DFT results

With r2SCAN, we obtain for the (110) face of Mg₃RuSc₄ in P4/mmm, No. 123 (6.8 Å film) a surface formation energy of 1.30 J/m2.
With PBEsol, we obtain for AgAsGa₂S₂ in F222, No. 22 a mean atomic volume of 21.6 Å³ per atom.
With r2SCAN+D3(BJ), we obtain for a 2D sheet of tin sesquiselenide in P3̄m1, No. 164 (2 layers) a vacuum work function of 5.01 eV.
Calculations on the In_Ni defect in nickel orthogermanate in Fd3̄m, No. 227 (1 in 8) with PBEsol+DMFT yield a largest persistent d-electron local moment in the paramagnet of 1.886 Bohr magnetons and a largest unscreened (instantaneous) d-shell local moment of 1.918 Bohr magnetons.
Calculations on the Sn_Ti defect in 1T-titanium disulphide (1 in 9) with rVV10 yield a density of states N(E) averaged over approximately EF ± 0.4 eV of 0.221 states/eV per atom.
With r2SCAN, we obtain for C₂NTaTi₂ in P3̄m1, No. 164 a formation energy from the elements of -1.29 eV/atom.
Calculations on the neutral V_Ir defect (site 1 of 3) in Ca₂Ga₃Ir₄Sn in P4̄m2, No. 115 (30-atom cell, from the pure elements) with r2SCAN yield a formation energy E_f of 1.13 eV.
Calculations on lead(II) zirconate in R3̄, No. 148 with PBEsol (remark: doubtful: it relaxed to a cell whose proportions differ from the given one's by over 8%) yield a me* of 0.95 m_e.